Calculations on an O atom (bonded to 1 C at 1.13 Å; bonded to the added C; 2.2 Å into the amorphous SiO2 from the interface) at interstitial C (charge +1; spin moment 1 μB; 1.1 Å into the amorphous SiO2 from the interface) in a stack of SiO2 on 4H-SiC(1-100) with hybrid DFT (HSE06) (remark: one small model of the interface; includes a wider rearrangement of the stack; atoms move off their sites) yield a q_IAO(O) in the ground state of -0.18 e.

With hybrid DFT (HSE06), we obtain for an O atom (bonded to 1 Al at 1.75 Å and 2 Zr at 2.09 to 2.13 Å; 2.3 Å from the defect's centre; 0.4 Å into the amorphous Al2O3 from the interface) at an O vacancy (charge 0; 2.0 Å into the amorphous Al2O3 from the interface) in a stack of all-amorphous ZrO2-on-Al2O3 stack (remark: one small model of the interface) a q_IAO(O) in the ground state of -0.83 e.

With hybrid DFT (HSE06), we obtain for an O atom (bonded to 1 Zn at 1.97 Å and 3 Hf at 2.00 to 2.58 Å; 3.6 Å from the defect's centre; 1.6 Å into the amorphous HfO2 from the interface) at an O vacancy (charge +2; 1.1 Å into the amorphous HfO2 from the interface) in a stack of all-amorphous HfO2-on-InGa3Zn2O8 stack (remark: one small model of the interface; includes a wider rearrangement of the stack) a q_IAO(O) in the ground state of -0.91 e.

Calculations on an O atom (bonded to 3 Hf at 2.12 to 2.29 Å; 0.0 Å from the defect's centre; 2.0 Å into the amorphous HfO2 from the interface) at an O dangling bond (backed by three Hf) (charge 0; spin moment 1 μB; 2.0 Å into the amorphous HfO2 from the interface) in a stack of amorphous HfO2/monolayer MoS2 stack with HSE06 on HSE06+D3(BJ) geometries (remark: one small model of the interface; the carrier is trapped on other atoms nearby) yield a q_IAO(O) in the ground state of -0.87 e.

Calculations on an O atom (bonded to 2 Si at 1.62 Å with an angle of 125°; 2.6 Å from the defect's centre; 1.3 Å into the amorphous SiO2 from the interface) at interstitial H (charge -1; 3.8 Å into the amorphous SiO2 from the interface) in a stack of all-amorphous Al2O3-on-SiO2 stack with hybrid DFT (HSE06) (remark: one small model of the interface; atoms move off their sites) yield a q_IAO(O) in the ground state of -0.92 e.

With hybrid DFT (HSE06), we obtain for an O atom (bonded to 1 Si at 1.75 Å and 2 Hf at 2.09 to 2.17 Å; 1.9 Å from the defect's centre; 1.2 Å into the amorphous HfSiO4 from the interface) at an O vacancy (charge +2; 2.8 Å into the amorphous HfSiO4 from the interface) in a stack of HfSiO4 on Si(001) (remark: one small model of the interface) a q_IAO(O) in the ground state of -0.82 e.

With hybrid DFT (HSE06), we obtain for an O atom (bonded to 2 Ge at 1.75 to 1.76 Å with an angle of 121°; 2.1 Å from the defect's centre; 0.7 Å into the amorphous GeO2 from the interface) at a Ge dangling bond (backed by two O and one Ge) with added F (charge 0; 1.7 Å into the amorphous GeO2 from the interface) in a stack of Ge(001)–GeO2 interface model 2 (remark: one small model of the interface) a q_IAO(O) in the ground state of -0.81 e.

With hybrid DFT (HSE06), we obtain for an O atom (bonded to 1 N at 1.23 Å and 1 Al at 1.89 Å with an angle of 121°; bonded to the added N; 2.9 Å into the amorphous Al2O3 from the interface) at an O vacancy with added N (charge +5; 1.8 Å into the amorphous Al2O3 from the interface) in a stack of amorphous Al2O3 on amorphous InGaZnO4 (remark: one small model of the interface; includes a wider rearrangement of the stack; an unsure alignment; atoms move off their sites) a q_IAO(O) in the ground state of -0.29 e.

With hybrid DFT (HSE06), we obtain for an O atom (bonded to 4 In at 2.08 to 2.31 Å; 2.1 Å from the defect's centre; 3.2 Å into the amorphous In2O3 from the interface) at an O vacancy (charge +2; 1.3 Å into the amorphous In2O3 from the interface) in a stack of all-amorphous HfO2-on-In2O3 stack (remark: one small model of the interface; includes a wider rearrangement of the stack) a q_IAO(O) in the ground state of -0.82 e.